Computed values

[DFT (LDA)] SnSr6GeNF (space group F-43m, No. 216): formation energy per atom = -1.26 eV atom⁻¹
[PET-OMat-S (machine-learned potential)] MgCaSi2P4 (space group I-4, No. 82): formation energy per atom = -0.51 eV atom⁻¹
[DFT (LDA)] Si6SnC2Ge3 (space group Fmm2, No. 42): formation energy per atom = 0.31 eV atom⁻¹
[TPSS] stannite copper cadmium tin sulfide (remark: doubtful: it includes the strain energy of another functional's geometry): formation energy per atom = -0.37 eV atom⁻¹
[DFT-PBEsol] Zn2Hg3Te5 (space group Imm2, No. 44): formation energy per atom = -0.24 eV atom⁻¹
[vdW-DF2] NiIrBa2 (space group R3m, No. 160): formation energy per atom = -0.40 eV atom⁻¹
[mBEEF] CuAg3Cl4 (space group I-42m, No. 121): formation energy per atom = -0.61 eV atom⁻¹
[hybrid DFT (HSE06)] CsKPdO2 (space group C2/m): formation energy per atom = -0.97 eV atom⁻¹